* gaseous Co(C2Me2)(CO)2(NO), name: (2-butyne)dicarbonyl(nitrosyl)cobalt: ωB97X-D3(BJ) ZPE 2.992 eV
* gaseous SeMe(tBu)⁺, doublet, cation of: (tert-butyl)(methyl)selenium: ωB97X-D3(BJ) ZPE 4.345 eV
* gaseous Cr(OAc)3, name: tris(acetato)chromium: ωB97X-D3(BJ) ZPE 4.270 eV
* gaseous BMe2(NC4H8), name: dimethyl(pyrrolidino)borane: ωB97X-D3(BJ) ZPE 5.424 eV
* gaseous TaCl4(NiPr2), name: tetrachloro(diisopropylamido)tantalum: ωB97X-D3(BJ) ZPE 5.503 eV